{"compound": "Nb7Ta2", "space_group": "C2/m", "system": "at p = 6 GPa", "method": "r²SCAN", "remark": "doubtful: the k-mesh, or the interpolation on it, may be too coarse", "lattice constant a [Å]": 13.58, "lattice constant b [Å]": 4.616, "lattice constant c [Å]": 5.381}
{"compound": "VMnInF6", "space_group": "P312", "method": "optB86b-vdW", "largest spin moment on one atom [μB]": 4.530}
{"compound": "Sn2NiMgO6", "space_group": "R3", "method": "HSE06", "hole mass (harmonic mean over directions) [m_e]": 2.014, "largest spin moment on one atom [μB]": 1.756}
{"compound": "Ni9Fe2Co", "space_group": "P4/mmm", "method": "PBEsol", "density of states within about 0.4 eV of the Fermi level [states/eV per atom]": 1.093, "spin polarisation near the Fermi level [%]": -66.34, "largest spin moment on one atom [μB]": 2.780}
{"compound": "Cu5Ag", "space_group": "P-3m1", "method": "PBEsol", "density of states within about 0.2 eV of the Fermi level [states/eV per atom]": 0.295}
{"compound": "PdTlF3", "space_group": "Pm-3m", "method": "r²SCAN", "Poisson's ratio (Hill average)": 0.390, "longitudinal speed of sound in a polycrystal [km/s]": 3.779, "transverse speed of sound in a polycrystal [km/s]": 1.603, "elastic Debye temperature [K]": 215.9}
{"compound": "Zn2Mg2SSe3", "space_group": "R3m", "method": "PET-OMAD-S (machine-learned potential)", "volume [Å³/atom]": 23.3}
{"compound": "CCl3F3Ge", "space_group": "C2/m", "system": "+1% uniaxial deformation along [100]", "method": "LDA", "computed band gap [eV]": 4.62}
{"compound": "BeZn4Te5", "space_group": "I-4", "method": "PET-MAD-S 1.6 (machine-learned potential)", "shear modulus (Hill average) [GPa]": 26.70, "Young's modulus (Hill average) [GPa]": 67.81, "elastic constant C11 [GPa]": 78.50, "elastic constant C12 [GPa]": 30.63, "elastic constant C13 [GPa]": 37.73, "elastic constant C33 [GPa]": 72.29}
{"compound": "Al3Ni", "space_group": "Pmmm", "system": "+1.6% equibiaxial strain in (001)", "method": "vdW-DF", "remark": "without LO-TO splitting", "highest zone-center phonon [cm-1]": 376}
{"compound": "MoNb4Ge3", "space_group": "I4/mcm", "method": "optPBE-vdW", "density of states within about 0.4 eV of the Fermi level [states/eV per atom]": 0.611}
{"compound": "VGe2", "space_group": "I4/mmm", "method": "WC", "density of states within about 0.2 eV of the Fermi level [states/eV per atom]": 0.434, "mean Fermi velocity [10⁵ m/s]": 4.800}
{"compound": "Ni4Co5", "space_group": "I4/mmm", "method": "PET-OMat-S (machine-learned potential)", "formation energy [eV/atom]": -0.01}
{"compound": "RbBrF2", "space_group": "R-3m", "method": "SevenNet-l3i5 (machine-learned potential)", "remark": "doubtful: it relaxed to a cell whose proportions differ from the given one's by over 8%", "volume [Å³/atom]": 27.4}
{"compound": "SeO2", "space_group": "P2_12_12_1", "method": "r²SCAN+D3(BJ)", "computed smallest direct gap [eV]": 3.826}
{"compound": "PbSr2Ba3O6", "space_group": "C2", "system": "constrained to the Ba3Sr2CaO6 lattice", "method": "PBEsol", "electron effective mass [m_e]": 0.63}
{"compound": "OF2", "space_group": "I41/amd", "system": "at 0.5 GPa", "method": "B3LYP", "computed band gap [eV]": 5.61}
{"compound": "RuCoSi", "space_group": "P4/nmm", "system": "+1.5% biaxial strain in the (001) plane", "method": "PBEsol", "density of states within about 0.2 eV of the Fermi level [states/eV per atom]": 1.181, "spin polarisation near the Fermi level [%]": 6.30, "largest spin moment on one atom [μB]": 0.408, "energy relative to the unstrained cell [meV/atom]": 6.065, "mean in-plane stress, positive in tension [GPa]": 5.394}
{"compound": "RhSrNaF6", "space_group": "P312", "method": "TASK", "remark": "doubtful", "electron effective mass [m_e]": 6.18}
{"compound": "gamma AlTi", "method": "r²SCAN", "density of states within about 0.2 eV of the Fermi level [states/eV per atom]": 0.806, "mean Fermi velocity [10⁵ m/s]": 4.043}
{"compound": "Zn6Mg2SeSTe6", "space_group": "Cm", "system": "constrained to the Cd2Zn6SeSTe6 lattice", "method": "r²SCAN", "computed band gap [eV]": 1.82}
{"compound": "FeMn2Cr", "space_group": "Fm-3m", "method": "rSCAN", "remark": "doubtful", "magnetic moment [μB/atom]": 1.02}
{"compound": "PbH4", "space_group": "C2/c", "system": "at p = 1 GPa", "method": "G0W0+BSE", "binding energy of the lowest direct exciton [eV]": 0.565, "energy of the lowest bright exciton [eV]": 5.711, "refractive index at 589 nm with excitons": 1.951}
{"compound": "AuPF6", "space_group": "Fm-3m", "method": "optB86b-vdW", "computed smallest direct gap [eV]": 1.205}